Calculated properties

Compound & Symmetry & Functional & Formation energy [eV/atom] & experiment \\
\hline
wulfenite (lead molybdate) & I4₁/a & DFT (r2SCAN) & -1.97 & formation enthalpy = -1051.9 kJ/mol (wulfenite, 298.15 K) \\